DFT results

U2Co3Ge (space group P63/mmc) / r²SCAN / shortest Co–Ge distance 2.42 Å / first-neighbor distance r(U–U) 2.61 Å